Computed values

compound; space group; system; method; remark; result; measured
orthorhombic Y5Sc2S8; Immm; He interstitial (He_i); r2SCAN; -; "binding energy of a single interstitial He atom -0.27 eV; relaxation volume Ω_rel of an interstitial helium atom 2.2 Å^3; difference in total cell magnetic moment (with minus without one interstitial He atom) 0.00 μB"; -
Ca2PdC6; R-3m; -; r2SCAN; -; heat of formation -0.20 eV per atom; -
alpha-yttrium trialuminide; -; (10-11)-oriented surface; r2SCAN; -; E_surf 1.38 J/m2; -
orthorhombic KV2Mo2O8(AsO4); P212121; -; r2SCAN+rVV10; -; bulk elastic modulus 25 GPa; -
rock-salt SrO; Fm-3m; -; r2SCANh; -; heat of formation -2.97 eV per atom; formation enthalpy = -141.1 kcal/mol (NaCl type)
monoclinic HfZr4N; C2/c; -; r2SCAN; -; V/N 19.9 Å³/atom; -
tetragonal Ta2Ga5Al; I-4m2; (114)-oriented surface; r2SCAN; -; adsorption energy of the undissociated CH4 molecule with the r²SCAN meta-GGA -0.10 eV; -
CuAlTe2; I-42d; -; a search for surface states (r2SCAN+rVV10); may differ on a face or cut of like energy; "calculated total extent of surface states into the band gap 0.64 eV; calculated extent of occupied surface states into the band gap 0.00 eV; calculated extent of unoccupied surface states into the band gap 0.64 eV"; -
CaSc2S4; Pnma; (100) surface; the study of adsorption in HSE06 (starting from r2SCAN's structures); -; CO adsorption energy (HSE06) -0.41 eV; -
monoclinic La5Tl2; C2/c; (110)-oriented surface; RPBE; on (110), next to La; "RPBE activation energy for CH4 dissociation from the gas phase 0.90 eV; RPBE energy of the CH4 dissociation transition state relative to the gas-phase molecule and clean surface 0.90 eV; dissociative chemisorption energy of CH4 with fragments on neighbouring sites at the RPBE level -0.49 eV"; -
cubic Sc6Ti20IrN27; Fm-3m; -; r2SCAN; -; "mass per unit volume 5.60 g/cm^3; energy above the lowest-energy combination of other phases 69 meV/atom; cohesive energy (E_coh) 6.58 eV per atom; DOS(E_F) 0.37 per eV per atom"; -
Ac3AlO6; P21/c; -; r2SCAN; -; "mass per unit volume 8.74 g/cm^3; energy above the lowest-energy combination of other phases 210 meV/atom; cohesive energy (E_coh) 6.51 eV per atom"; -
triclinic V2Mo2O11; P1; no spin; r2SCAN+rVV10; -; "mass per unit volume 3.89 g/cm^3; cohesive energy (E_coh) 5.76 eV per atom"; -
monoclinic Mg4RuO5; C2/m; -; r2SCAN; -; magnetic moment 0.00 μB per atom; -
AgCuSiSe3; Cc; -; r2SCAN+rVV10; -; bulk elastic modulus 65 GPa; -
orthorhombic Sr2RuO5; Pnma; -; r2SCAN; -; "maximum atomic magnetic moment μ_max 0.93 μB; saturation magnetic polarisation J_s 0.00 T; energy change from FM to the most stable non-FM ordering -21 meV per magnetic atom"; -